SiH3 adsorbed on the F-precovered (9.7 nm⁻²), Si-terminated (112) surface of tetragonal MoSi2, 1.24 nm² cell
functional: r2SCAN+rVV10//rev-vdW-DF2
remark: the same calculation in rev-vdW-DF2 missed its lab check on clean surfaces; the surface itself rearranges; may include a further rebuilding of the surface
E_f (vs. SiH4(g), H2(g)): -0.19 eV
shift in adsorption energy vs. the clean surface (positive if weaker): 0.66 eV

zinc-blende CdTe (F-43m), Ru on Cd's site, net spin 0 μB at charge +2 and 1 μB at charge +1
functional: HISS
remark: from an extrapolated curve; such barriers missed their lab check, and real ones can be far lower
classical activation energy for electron capture at charge +2, from the CC diagram: 1.56 eV

the reaction Rh(cod)(Cp)* → Rh(cyclo[CCHCHCHCH])(cod)* + H* on Rh(111) precovered with 7.6 CO per nm², 1.57 nm² cell, cod: 1,5-cyclooctadiene
functional: harmonic transition-state theory on RPBE//rev-vdW-DF2
remark: any barrier to entering the layer is left out; may be too fast, as any rise to the separated fragments isn't counted
log10 of the reactive sticking coefficient at 300 °C, neglecting site blocking by the layer: -13.1

substrate-free HfO2 film 5 cation layers thick, cut parallel to the (111) plane of the non-polar Pbcn crystal, indexed on a 4.9 × 5.7 × 5.2 Å cell, at +3% biaxial strain, bare
functional: r2SCAN+rVV10
remark: not checked against measurements; it may have no barrier to the lower form; only metastable
surface energy σ (mean of both faces, relative to the equally strained crystal): 1.67 J m⁻²
energy difference ΔE relative to the undeformed monoclinic (P21/c) bulk crystal: 723.2 meV per cation
ΔE above the lowest-energy configuration found for the same film: 75 meV per cation
magnitude of the vacuum potential step across the slab: 0.00 eV

substitutional gold on an tantalum site in a-Ir45Ta55, mean over sites
functional: r²SCAN
remark: a learned potential made the glass
Bader charge on the Au atom: -1.02 e
Bader volume of Au: 18.6 Å³
magnetic moment of Au: 0 Bohr magnetons
shortest interatomic distance from Au: 2.67 Å

single Sn atom on suspended single-layer 1H-MoTe2 with one V_Te in the top face
functional: RPBE on r2SCAN+rVV10 geometries
remark: not checked against measurements; assumes that the spin changes freely
penetration barrier from above, relative to the landing site: 4.26 eV
activation energy for passing through the sheet from below, starting from the landing site: 1.92 eV

dissociation step *Mo(CH2CHCHCH2)3 → *Mo(CH2CHCHCH2)2 + *CH2CHCHCH2 on H/Mo(110) with 11.4 H atoms per nm² already on the surface, 1.75 nm² cell
functional: harmonic transition-state theory on optB88-vdW//rev-vdW-DF2
remark: the same calculation in rev-vdW-DF2 missed its lab check on clean surfaces' barriers; the barrier may be far too high, as the path may not begin at the reactant's lowest pose; may be too fast, as any rise to the separated fragments isn't counted
log10(k1/s⁻¹), forward step, T = 200 °C: -1.2
log10(k1/s⁻¹), forward step, T = 300 °C: 1.5
log10(k1/s⁻¹), forward step, T = 400 °C: 3.3
log10 of the reactive sticking coefficient at 300 °C, neglecting site blocking by the layer: 0.0

OH-terminated α-Al2O3(0001) with 15.3 bridging OH nm⁻², band of the bend of OH bonded to two Al (the highest in wavenumber of 4 such; one mode per cell) at the reacting site after the step O-SiMe3* + ZnEt2 → O-ZnEt* + SiMe3Et (earlier: SiMe3(NMe2) binds at O-H and loses NMe2 as HNMe2), 1.4 nm² cell
functional: rev-vdW-DF2
remark: not checked against measurements; the product may have lower forms
infrared intensity per cell for polarization perpendicular to the surface: 21 km/mol

formation of HiPr-amd* and HCOO* from iPr-amd* and HCOOH* on the Co(0001) facet, HiPr-amd: N,N'-diisopropylacetamidine, iPr-amd: N,N'-diisopropylacetamidinate
functional: RPBE//rev-vdW-DF2
remark: not checked against measurements
ΔrE for separately adsorbed species: -0.05 eV

O vacancy in a-Ga2O3, 180-atom sample no. 2
functional: HSE06 (relaxed in HSE06) + transition-state theory with r2SCAN prefactors
remark: a learned potential made the glass; not checked against measurements
log₁₀(D / cm² s⁻¹) at 100 °C for EF = E_CBM, including trapping at q = 0: -34.7

gallium nitride (GaN), complex of As incorporated on the N sublattice and Li incorporated on the Ga sublattice, in its lowest form at each charge
functional: DD-r2SCAN
remark: not checked against measurements
relaxation volume of the defect with charge 0: 9.5 Å³
biaxial strain coefficient of the formation energy, (001) plane, tensile strain positive, charge state q = 0: -57 meV/%
strain derivative of the defect formation energy for uniaxial stress along [100] (tensile strain positive), charge state 0, minimum over defect orientations: -102 meV/%
strain derivative of the defect formation energy for uniaxial stress along [100] (tensile strain positive), charge state 0, maximum over defect orientations: 130 meV/%

reactant complex of the gas-phase ligand exchange Pt(CH3)2(cod) + AlH(CH3)2 → PtH(CH3)(cod) + Al(CH3)3, singlet; cod: 1,5-cyclooctadiene
functional: ωB97X-D3(BJ)
r(Al–C) for the bond made in the reaction: 3.02 Å
bond order (Mayer) of the Al–C bond formed on going from reactants to products: 0.07

reaction Si3H8* → SiH3SiHSiH3* + H* on Si-terminated IrSi(011) (axes b < a < c) precovered with 4.4 PF3 per nm², 1.57 nm² cell
functional: harmonic transition-state theory on optB88-vdW//rev-vdW-DF2
remark: the same calculation in rev-vdW-DF2 missed its lab check on clean surfaces' barriers; an adsorbate has partly split
log10 kb (s⁻¹ per site, unit coverages) at 300 °C: -2.0

AlAs (space group F-43m) doped with Ge to 1.4×10²¹ cm⁻³ (6.25% substitution of Al), periodic array of neutral dopants, at the undoped r2SCAN lattice, no spin-orbit coupling
functional: TASK on r2SCAN geometries
remark: not checked against measurements
computed mean energy of the minority-spin Ge s level in the gap (above the valence band edge): 2.39 eV
computed bottom of the minority-spin Ge s level in the gap (above the valence band edge): 2.16 eV
computed top of the minority-spin Ge s level in the gap (above the valence band edge): 2.49 eV
filling of the minority-spin Ge s level in the gap: 2 %
share on Ge of the minority-spin Ge s level in the gap: 32 %

a-InGaO (In:Ga = 1:1), O atom (bonded to 2 In and 1 Ga; 3.96 Å from the defect) at an O vacancy (charge 0; the missing O was bonded to 3 Ga; nearest metals Ga at 1.4 Å, Ga at 1.9 Å, Ga at 2.3 Å, In at 3.4 Å and Ga at 3.7 Å)
functional: HSE06 on r2SCAN geometries
remark: such values missed their lab check; a learned potential made the glass
¹⁷O quadrupolar coupling constant C_Q: 6.49 MHz

Ga- and V-codoped o-ZrO2 (Pca2₁), Ga at 3.12% and V at 3.12% of the cation sublattice, stress-free, one quasi-random Zr30GaVO64 cell
functional: r2SCAN+rVV10
mean static dielectric constant at fixed strain: 28.3
static relative permittivity εr along the long axis a at constant strain: 23.3
κ along b (static, fixed strain): 29.9
static dielectric constant parallel to the polarization axis c at constant strain: 31.8